DFT results

## Al_Ga near the a-HfO2/a-InGa3Zn2O8 interface, z = 0.6 Å into a-InGa3Zn2O8 (z = 0 at interface 2), bonding neighbors: 4 O
HSE06 results
remark: one site in one model
total spin magnetization in charge state 0: 0.00 μB
minimum bond length at the Al atom (Al–O bond), charge state 0: 1.752 Å
IAO charge of the Al atom, charge state 0: 1.26 e

## orthorhombic Hf0.5Zr0.5O2 between W(001) electrodes with 6.0 more O per nm², W atom (bonded to 2 O at 2.07 to 2.20 Å and 6 W at 2.52 to 3.19 Å; 2.1 Å from the defect's centre; in the electrode's outer plane that the polarization points away from) at an O vacancy (1.4 Å outside the electrode's outer plane that the polarization points away from) in a stack
r2SCAN ΔSCF results
remark: atoms' shifts narrowly missed their lab check; one small model of the interface; the stack has a lower, rebuilt form; atoms move off their sites; the defect has rebonded away from its first site
W 4f7/2 CEBE (zero at E_F, scale calibrated to one measured line): 31.34 eV
W 4f core-level shift (CLS) referenced to the mean binding energy within the electrode in the absence of the defect: 0.35 eV

## Y2O3 glass, reaction Y-O + NH3 → Y-NH2 + H-O of one molecule with one Y-O bond, a single bond of length 2.12 Å selected for low TS energy, target Y bound to 5 O, departing O bound to 4 Y at 96°, 98° and 160° from the bond
r2SCAN+rVV10 results
remark: barely checked against measurements; a learned potential made the glass; other bonds change too; probably about 0.2 eV too low, to judge by coupled cluster on molecules; the search is unsure in glasses with a metal; next to no barrier is left with zero-point energy; the attacked bond doesn't fully break
activation energy E_a from the lowest-energy pre-reaction state at the bond: 0.10 eV

## w-GaN:Cr with Cr at 4.17% of cation sites, zero external stress, single Ga46Cr2N48 SQS cell, lowest-lying free (unconstrained) switching path found, 48-f.u. cell
r²SCAN results
remark: not checked against measurements
polarization switching barrier: 106.2 meV per formula unit

## OSG (SiCOH) with one methyl group per three Si atoms (modeled as Si30C10O55H30), reaction Si-CH3 + CH3OH → Si-OCH3 + CH4 of one molecule with one Si-CH3 bond, at one 1.84 Å Si–C linkage selected for a low-energy saddle point, target Si bonded to 3 O and 1 C, leaving C to 3 H and 1 Si, with Si–C–X angles of 110°, 111° and 112°
r2SCAN on r2SCAN+rVV10 geometries results
remark: not checked against measurements; the glass is a bond-switching model
energy of the pre-reaction complex relative to the gas-phase molecule and the bare glass: -0.24 eV

## 4H-carborundum, Be_Si-B_Si associate, 4H polytype, charge 0, spin 1/2, on the hexagonal site of Si and the hexagonal site of Si, about C1 symmetry, nucleus: Be with 3 C at 1.77 to 1.82 Å, part of the defect, 1.82 Å from the atom with the most spin
r2SCAN on HSE06 geometries results
remark: the cell is far too small for this state
isotropic hyperfine coupling constant for ⁹Be: 1.36 MHz
⁹Be anisotropic hyperfine parameter b (A∥ = a + 2b): -0.51 MHz
quadrupole interaction constant eQV_zz/h for ⁹Be: 2.04 MHz
Voronoi atomic spin population ρ: 0.014 electrons

## rutile (titanium(IV) oxide), Co_Ti, q = +2, S = 3/2, approximate Cs symmetry
PBEsol on HSE06 geometries results
remark: a lower, rearranged state exists
total cobalt spin population: 0.95 electrons
total oxygen spin population: 2.17 electrons
total titanium spin population: -0.13 electrons

## bare a-Al2O3, etch step *OH + *OH → *O + H2O(g) (H2O forming from OH and a neighbouring OH; once the site has reacted with 2 HCl), O site with starting neighbours H 0.97 Å, Al 1.85 Å, Al 1.88 Å, Al 2.40 Å, the 0.97 Å bond being cleaved, cell area 1.11 nm²
HSE06-D3(BJ)//r2SCAN+rVV10 results
remark: one patch of a glass that a learned potential made
calculated electronic band gap of the thin slab in the transition structure, with surface states included: 5.53 eV
calculated E_LUMO − E_HOMO of the reacted thin slab (surface states counted, any gas product removed): 5.42 eV
vacuum-referenced energy of the slab's highest occupied state after reaction and desorption of any volatile product: -8.55 eV
lowest unoccupied orbital energy ε_LUMO of the slab relative to E_vac (post-step, any volatile product removed): -3.14 eV

## reaction Ir(C2H4)2(acac)* → Ir(CH3C(O)CC(CH3)O)(C2H4)2* + H* on Ir(211) precovered with 2.2 Si per nm², 1.82 nm² cell, acac: acetylacetonate
r2SCAN+rVV10//rev-vdW-DF2 results
remark: the same calculation in rev-vdW-DF2 missed its lab check on clean surfaces' barriers; the clean surface's value is doubtful; it binds differently on the clean surface
change in transition-state energy from the clean surface, with both energies relative to the gas: -0.80 eV

## amorphous oxide of In and Ga in the atomic ratio 1:1, O atom (bonded to 3 Ga at 1.89 to 1.92 Å), quenched, defect-free, sample ID 7
r2SCAN with semicore states results
remark: such values missed their lab check; a learned potential made the glass
nuclear quadrupole coupling constant C_Q of ¹⁷O: 6.31 MHz

## gas-phase reaction Ti(N(CH3)2)4 + SiH3NHSiH3 → Ti(N(SiH3)2)(N(CH3)2)3 + HN(CH3)2, second reactant: a molecular model of an imide bridge; surface modeled: silicon nitride
ωB97X-D3(BJ) results
internuclear separation of the reacting Ti–N bond in the first reactant: 1.90 Å
Mayer bond order (MBO) of the reactive Ti–N bond in the first reactant: 0.96
q(Ti) (Hirshfeld, reactant 1): 0.51 e
d(H–N) of the reacting bond in the second reactant: 1.01 Å
Mayer bond order of the reacting H-N bond in the second reactant: 0.91

## monoclinic HfO2 (P21/c), Bi on Hf's site, charge 0, spin 1/2, about C1 symmetry, nucleus: Hf with 7 O at 2.03 to 2.24 Å, 3.93 Å from the atom with the most spin
r2SCAN on HSE06 geometries results
remark: this charge is never the stable one
Voronoi atomic spin population ρ: 0.006 electrons